r2SCAN+rVV10 gives AlMe3 adsorbed on fluorinated α-Al2O3(0001), with 5.1 terminal F and 5.1 bridging F per nm² (coverage 0.73 per nm², intact) (remark: not checked against measurements; partly dissociated, with a bond stretched by over 18%; at best metastable, as a reacted form is lower in r2SCAN+rVV10) an adsorption energy referenced to half a gas-phase Al2Me6 dimer of -1.15 eV.

RPBE on rescaled rev-vdW-DF2 geometries gives atomic O on the ferromagnetic Co(0001) surface (2.1 O atoms/nm², most stable site) (remark: the same calculation in rev-vdW-DF2 missed its lab check on pure metals) a ΔE_O = E(O*) − E(*) − [E(H2O, gas) − E(H2, gas)] of 0.00 eV.

r2SCAN+rVV10 gives the reaction GaCH3(g) → GaCH3* (adsorption of a growth species) on clean GaP(001) with the (2×4) mixed-dimer reconstruction (2.36 nm² supercell) (remark: not checked against measurements; a bond of the slab itself opens) an adsorbate binding energy Eb (negative if bound) of -2.09 eV.

rev-vdW-DF2//r2SCAN+rVV10 predicts that the reaction GaCH3(g) → GaCH3* (adsorption of a growth species) on adsorbate-free GaSb(110) (1.58 nm² supercell) (remark: not checked against measurements) has an adsorbate binding energy Eb (negative if bound) of -1.56 eV.

HSE06-D3(BJ) on r2SCAN+rVV10 geometries predicts that one HCl molecule on freestanding O-doped porous graphene (pore of one missing six-atom ring, 6 substitutional O atoms at the rim) (remark: r2SCAN+rVV10 missed its lab check on the few such cases measured) has a physisorption energy E_phys (negative if exothermic) of -0.276 eV.

r2SCAN+rVV10 predicts that AlMe2Cl adsorbed on the bare Ag(111) surface (molecularly adsorbed at 0.87 per nm²) (remark: this method missed its lab check) has an adsorption energy referenced to half a gas-phase [AlMe2Cl]2 molecule of -0.33 eV.

HSE06-D3//r2SCAN+rVV10 predicts that AlMe3 adsorbed on fluorinated anatase TiO2(001), with 4.7 terminal F per nm² (molecularly adsorbed at 0.78 per nm²) (remark: not checked against measurements; the real surface's reconstruction is left out; at best metastable, as a reacted form is lower in r2SCAN+rVV10) has an adsorption energy referenced to half a gas-phase Al2Me6 dimer of -0.91 eV.

r2SCAN+rVV10 gives Al(CH3)2Cl/AlN(10-10) (clean surface) (molecularly adsorbed at 1.08 per nm²) (remark: not checked against measurements; at best metastable, as a reacted form is lower in r2SCAN+rVV10) an adsorption energy referenced to half a gas-phase [AlMe2Cl]2 molecule of -2.76 eV.

rev-vdW-DF2//r2SCAN+rVV10 gives the reaction InCH3(g) → InCH3* (adsorption of a growth species) on adsorbate-free GaN(11-20) (1.14 nm² supercell) (remark: not checked against measurements; includes a rearrangement of the surface) an adsorbate binding energy Eb (negative if bound) of -2.15 eV.

HSE06-D3(BJ) on r2SCAN+rVV10 geometries gives one Kr atom on free-standing graphene with a six-atom hole (one ring) whose 6 rim atoms each carry one H (remark: r2SCAN+rVV10 missed its lab check on the few such cases measured) a physisorption energy E_phys (negative if exothermic) of -0.168 eV.

HSE06-D3//r2SCAN+rVV10 predicts that AlCl3 adsorbed on fluorinated hexagonal La2O3(0001), with 15.0 F per nm² (molecularly adsorbed at 0.83 per nm²) (remark: not checked against measurements; one of several forms of this termination; the surface is metastable, as it has a lower form; a bond of the surface opens) has an adsorption energy relative to ½ Al2Cl6 of -1.95 eV.

rev-vdW-DF2//r2SCAN+rVV10 gives AlMe2Cl adsorbed on β-Si3N4(0001) with 6.0 NH2 and 6.0 NH per nm² (molecularly adsorbed at 0.67 per nm²) (remark: not checked against measurements) an adsorption energy referenced to half a gas-phase [AlMe2Cl]2 molecule of -0.96 eV.

r2SCAN+rVV10 gives AlCl3 on the hydroxylated (111) surface of cubic bixbyite In2O3, 3.4 bridging OH nm⁻² (molecularly adsorbed at 0.56 per nm²) (remark: not checked against measurements; at best metastable, as a reacted form is lower in r2SCAN+rVV10) an adsorption energy relative to ½ Al2Cl6 of -2.55 eV.

BEEF-vdW on rescaled rev-vdW-DF2 geometries gives atomic carbon adsorbed on the silicon-terminated (011) surface of IrSi (axes b < a < c, 1.3 C atoms/nm², most stable site) (remark: the same calculation in rev-vdW-DF2 missed its lab check on pure metals) a reaction energy ΔE for CH4(g) + * → C* + 2 H2(g) (negative if exothermic) of 2.81 eV.

BEEF-vdW on rescaled rev-vdW-DF2 geometries gives atomic O on the Al/Sc-terminated Al3Sc(111) surface (1.1 O atoms/nm², most stable site) (remark: the same calculation in rev-vdW-DF2 missed its lab check on pure metals) a ΔE_O = E(O*) − E(*) − [E(H2O, gas) − E(H2, gas)] of -2.16 eV.

RPBE-D3//r2SCAN+rVV10 gives AlMe3 adsorbed on bare monoclinic WO3(001) (molecularly adsorbed at 0.92 per nm²) (remark: not checked against measurements; the gap nearly closes, so it's sensitive to the cell and method; at best metastable, as a reacted form is lower in r2SCAN+rVV10) an adsorption energy referenced to half a gas-phase Al2Me6 dimer of -0.46 eV.